First-principles data

| Formula | Symmetry | System | Functional | Remark | net magnetic moment μ [μB per atom] |
|---|---|---|---|---|---|
| (110) CoNi<sub>2</sub>Zn surface | P4/mmm, No. 123 | 5.3 Å thick film | optPBE-vdW | - | 0.64 |
| (110) Ca<sub>2</sub>Ru<sub>3</sub>O<sub>8</sub> surface | C2/m, No. 12 | 14.9 Å thick film | GGA-PBEsol | - | 0.05 |
| CuPbF<sub>6</sub> | R-3, No. 148 | - | DFT-LDA | - | 0.12 |
| (110) Co<sub>2</sub>PtCu<sub>2</sub> surface | Immm, No. 71 | 8.4 Å thick film | optPBE-vdW | - | 0.70 |
| Pu<sub>2</sub>ZnPd<sub>3</sub> | R-3m, No. 166 | - | r2SCAN meta-GGA | - | 1.95 |
| (11-20) CoAg<sub>2</sub>Cu surface | R3m, No. 160 | 8.1 Å thick film | GGA-PBEsol | - | 0.43 |
| (110) BaVSn<sub>2</sub>F<sub>8</sub> surface | P-1, No. 2 | 10.4 Å thick film | HSE06 hybrid DFT | doubtful: the run may have ended in a false, metastable or unconverged electronic or spin state | 0.19 |
| (11-20) LaFe<sub>2</sub>Si surface | R-3m, No. 166 | 4.0 Å thick film | r2SCAN meta-GGA | - | 1.24 |
| (110) Co<sub>3</sub>PdNi<sub>2</sub> surface | P4/mmm, No. 123 | 3.5 Å thick film | HISS | doubtful: the cells may be in different spin or electronic states, so their differences needn't come from the stated change | 1.48 |
| (010) PtNi<sub>2</sub>Ag<sub>3</sub>O<sub>6</sub> surface | C2/m, No. 12 | 13.5 Å thick film | r2SCAN meta-GGA | - | 0.25 |
| BaSr2IrO6 | C2/m | - | r2SCAN meta-GGA | - | 0.30 |
| BaMoFeP<sub>2</sub> | I-4m2, No. 119 | - | GGA-PBEsol | - | 0.42 |
| (101) Fe<sub>3</sub>Co<sub>4</sub> surface | I4/mmm, No. 139 | 8.3 Å thick film | r2SCAN meta-GGA | - | 2.32 |
| DyIr2Si2 | I4/mmm | - | r2SCAN meta-GGA | - | 0.95 |
| PtNi3 | R-3m | (11-20) surface, 7.8 Å film | GGA-PBEsol | - | 0.62 |
| (110) Ta<sub>3</sub>Mo<sub>2</sub>Fe surface | P4/mmm, No. 123 | 8.9 Å thick film | GGA-PBEsol | - | 0.11 |
| (10-11) corundum-type V<sub>2</sub>O<sub>3</sub> surface | R-3c, No. 167 | 4.0 Å thick film | HSE06 hybrid DFT | - | 0.40 |
| CrSCl | P3m1, No. 156 | - | HSE06 hybrid DFT | - | 1.00 |
| (11-20) MnSe surface | P6<sub>3</sub>/mmc, No. 194 | 3.8 Å thick film | GGA-PBEsol | not the ground state | 2.08 |
| Fe<sub>3</sub>Al<sub>2</sub>Si | P6<sub>3</sub>/mmc, No. 194 | - | HSE06 hybrid DFT | - | 1.05 |
| MnNiS<sub>4</sub> | C2/m, No. 12 | nanosheet, 1-layer | r²SCAN+rVV10 | - | 0.50 |
| MnAu<sub>6</sub>CdAg | Cm, No. 8 | - | DFT-LDA | - | 0.46 |
| (110) Mn<sub>2</sub>FePdNi<sub>2</sub> surface | P4mm, No. 99 | 7.7 Å thick film | BEEF-vdW | - | 2.06 |
| Y3MnAl3Ge2 | P-62m | (10-10) surface, 11.9 Å film | r2SCAN meta-GGA | not the ground state | 0.34 |